Simulation summary

Q: What does rev-vdW-DF2 give for Nb6Zn7 intermetallic (No. 166)?
A: The phonon cutoff frequency ν_max, excluding LO–TO splitting is 296 cm^-1, the zero-point energy is 0.031 eV/atom and the molar vibrational entropy at 298 K (per mole of formula units) is 422.7 J/(mol K).

Q: What does rev-vdW-DF2 give for PdAl2 intermetallic (No. 225)?
A: The phonon cutoff frequency ν_max, excluding LO–TO splitting is 286 cm^-1, the zero-point energy is 0.037 eV/atom and the molar vibrational entropy at 298 K (per mole of formula units) is 86.7 J/(mol K).

Task: estimate the rev-vdW-DF2 result for Ti3P-type Nb3Si (No. 86).
Answer: phonon cutoff frequency ν_max, excluding LO–TO splitting 411 cm^-1, zero-point energy 0.040 eV/atom and molar vibrational entropy at 298 K (per mole of formula units) 111.5 J/(mol K)

Q: What does rev-vdW-DF2 give for Rh5B4 (P63/mmc) (remark: has imaginary modes)?
A: The phonon cutoff frequency ν_max, excluding LO–TO splitting is 641 cm^-1, the zero-point energy is 0.056 eV/atom and the molar vibrational entropy at 298 K (per mole of formula units) is 212.5 J/(mol K).

Q: What does rev-vdW-DF2 give for IrI3 (iridium iodide) (No. 70)?
A: The phonon cutoff frequency ν_max, excluding LO–TO splitting is 177 cm^-1, the zero-point energy is 0.021 eV/atom and the molar vibrational entropy at 298 K (per mole of formula units) is 178.0 J/(mol K).

Q: What does rev-vdW-DF2 give for Ti4O7 (titanium oxide) (No. 2) (remark: open d shells are described poorly without a U)?
A: The phonon cutoff frequency ν_max, excluding LO–TO splitting is 601 cm^-1, the zero-point energy is 0.065 eV/atom and the molar vibrational entropy at 298 K (per mole of formula units) is 195.1 J/(mol K).

Q: What does rev-vdW-DF2 give for Sc3P2 (scandium phosphide) (No. 62)?
A: The phonon cutoff frequency ν_max, excluding LO–TO splitting is 352 cm^-1, the zero-point energy is 0.043 eV/atom and the molar vibrational entropy at 298 K (per mole of formula units) is 126.7 J/(mol K).

Task: estimate the rev-vdW-DF2 result for rock-salt CTi.
Answer: phonon cutoff frequency ν_max, excluding LO–TO splitting 732 cm^-1, zero-point energy 0.083 eV/atom and molar vibrational entropy at 298 K (per mole of formula units) 24.8 J/(mol K)

Task: estimate the rev-vdW-DF2 result for Ni12P5 (nickel phosphide) (No. 87) (remark: has imaginary modes).
Answer: phonon cutoff frequency ν_max, excluding LO–TO splitting 430 cm^-1, zero-point energy 0.040 eV/atom and molar vibrational entropy at 298 K (per mole of formula units) 497.2 J/(mol K)

Q: What does rev-vdW-DF2 give for Nb5P3 (niobium phosphide) (No. 62)?
A: The phonon cutoff frequency ν_max, excluding LO–TO splitting is 446 cm^-1, the zero-point energy is 0.044 eV/atom and the molar vibrational entropy at 298 K (per mole of formula units) is 204.9 J/(mol K).

Q: What does rev-vdW-DF2 give for IrO2 (P42/mnm)?
A: The phonon cutoff frequency ν_max, excluding LO–TO splitting is 750 cm^-1, the zero-point energy is 0.078 eV/atom and the molar vibrational entropy at 298 K (per mole of formula units) is 48.7 J/(mol K).

Task: estimate the rev-vdW-DF2 result for Co2Al5 (P63/mmc).
Answer: phonon cutoff frequency ν_max, excluding LO–TO splitting 451 cm^-1, zero-point energy 0.047 eV/atom and molar vibrational entropy at 298 K (per mole of formula units) 163.9 J/(mol K)